Computed values

amorphous phase of In-Ga-Zn-O with 4:2:3 cation stoichiometry, O atom (bonded to 1 In, 1 Ga and 1 Zn; 3.89 Å from the defect) at interstitial H (charge -1; as a hydroxyl; nearest metals Ga at 2.4 Å, Zn at 2.5 Å, Ga at 2.8 Å, Ga at 2.9 Å and In at 3.0 Å)
functional: LAK on r2SCAN geometries
remark: such values missed their lab check; a learned potential made the glass; it may ionize in a larger cell; metals trap two of the electrons, and in HSE06 such forms are almost never as stable as charge +1; includes a lasting rearrangement of the glass
nuclear quadrupole coupling constant C_Q of ¹⁷O: 6.44 MHz

monoclinic HfO2 (P21/c), S on O's site, on the O site with 3 Hf neighbours at a mean 2.08 Å, net spin 0 μB at charge +6 and 1 μB at charge +5, in a metastable form at charge +5
functional: HISS
remark: it has rearranged away from the named sites; the same atoms are lower as another defect; one charge is never the lowest (negative U); an unsure charge correction; such values missed their lab check
photon energy of vertical emission on electron capture at charge +6, if radiative: 1.39 eV
vertical photoionization energy for electron emission from charge state +5: 6.10 eV

cerium-doped Hf0.5Zr0.5O2 in the polar Pca2_1 phase, Ce on 12.5% of cation sites, (001) film at -2% biaxial strain, one quasi-random Hf14Zr14Ce4O64 cell, single domain, axis 1 the long one and 3 along the polarization as counted from fluorite
functional: r2SCAN+rVV10
remark: not checked against measurements
d33,f (clamped film, out-of-plane): -2.38 pm/V

wurtzite Al0.67Sc0.33N(0001) capacitor with short-circuited Pt(111) electrodes, 8 cation planes thick, ordered alloy with zigzag chains of the rarer cation, fcc Pt strained to fit the film, abrupt single-domain model, with Mg in place of all the outermost cations at its top interface, polarized away from the top interface
functional: r2SCAN+rVV10
remark: not checked against measurements
film-center-to-bulk ratio of out-of-plane polarization: 100 %

densified a-SiO2, one HCl molecule, at one cell's bottleneck, in a ring of 9 Si and 9 O atoms, centred 1.99 Å from the nearest atom of the undisturbed glass, closest contact H to O 1.51 Å
functional: r2SCAN+rVV10
remark: the glass is a bond-switching model; for the intact gas, which may also react with the glass; the top is approximate, as no saddle converged
distance covered in the barrier-crossing hop: 8.2 Å
Δr_max of the glass atoms (initial to final state of the jump): 0.7 Å
ETS − E(shallower site) for that single hop at coarser settings: 0.81 eV
single-hop migration barrier from the deeper site (coarser settings): 2.18 eV

zincite (ZnO), potassium atom occupying a zinc lattice site, charge -1, atom: O with 3 Zn at 1.90 to 1.91 Å and 1 K at 2.42 Å, 2.4 Å from the defect
functional: r²SCAN
O Bader charge q (ground state): -1.28 e
change in O Bader charge relative to the perfect crystal: -0.01 e

amorphous Hf2Si2O5N2, reaction Si-O + HF → Si-F + H-O of one molecule with one Si-O bond, at one 1.59 Å bond picked as typical, with the attacked Si bonded to 2 O and 2 N, and the leaving O to 1 Si and 1 Hf at an angle of 171° to the bond
functional: PBE0-D3(BJ) on r2SCAN+rVV10 geometries
remark: not checked against measurements; a learned potential made the glass; other bonds change too; the search is unsure in glasses with a metal
insertion energy of the intact molecule from the gas phase to a site beside the bond in the empty glass: -0.75 eV

V2B3 (Cmcm, orthorhombic), r2SCAN structure, axes c < a < b
functional: r2SCAN + Boltzmann transport with a constant mean free path
remark: not checked against measurements
transverse ordinary magnetoresistance Δρ/ρ0 (three-axis mean, B × mean free path = 100 T·nm): 2.1 %
transverse ordinary magnetoresistance Δρ/ρ0 (three-axis mean, B × mean free path = 1000 T·nm): 46 %
orbital contribution to the longitudinal magnetoresistance at Bλ = 100 T nm, averaged over x, y and z: 1.2 %
orbital contribution to the longitudinal magnetoresistance at Bλ = 1000 T nm, averaged over x, y and z: 19 %

Ca4In2N (I41/amd, tetragonal), r2SCAN structure
functional: r2SCAN+SOC
a-axis ρ₀λ figure of merit in the constant-mean-free-path approximation: 28.0 ×10⁻¹⁶ Ω m²
c-axis ρ₀λ figure of merit in the constant-mean-free-path approximation: 133 ×10⁻¹⁶ Ω m²
constant-mean-free-path ρλ (harmonic mean over the three principal axes): 38.0 ×10⁻¹⁶ Ω m²

isolated neutral B–In diatomic system, lowest electronic state found, the interaction energy over the bare nuclei's repulsion
functional: scalar-relativistic r2SCAN
remark: not checked against measurements
Coulomb screening function at an internuclear distance of 0.125 Å: 0.395
Coulomb screening function at an internuclear distance of 0.15 Å: 0.345
Coulomb screening function at an internuclear distance of 0.2 Å: 0.272
Coulomb screening function at an internuclear distance of 0.25 Å: 0.214
Coulomb screening function at an internuclear distance of 0.3 Å: 0.169
Coulomb screening function at an internuclear distance of 0.35 Å: 0.135

tetragonal rutile tin(IV) oxide, Hf_Sn, neutral, 1e20 defects/cm³
functional: r2SCAN + T-matrix and Boltzmann transport
remark: this method missed its lab check
average defect scattering rate of 1.5 THz phonons from mass contrast alone: 0.26 ns⁻¹
average defect scattering rate of 2 THz phonons from mass contrast alone: 1.1 ns⁻¹
average defect scattering rate of 3 THz phonons from mass contrast alone: 16 ns⁻¹
average defect scattering rate of 4 THz phonons from mass contrast alone: 16 ns⁻¹
average defect scattering rate of 6 THz phonons from mass contrast alone: 13 ns⁻¹
average defect scattering rate of 8 THz phonons from mass contrast alone: 10 ns⁻¹

bare Cu2O(111), ordered monolayer of the thiol C8H18S (R-SH → RS* + H*, R = octyl, H* on a surface anion), 4.84 molecules per nm², 3 per cell
functional: rev-vdW-DF2
remark: this kind of calculation missed its lab check; a non-stoichiometric surface may be more stable; the molecules pull a cation off the surface, and may etch it
monolayer thickness (top atom of the uncoated surface to top atom of the molecules, excluding H): 10.1 Å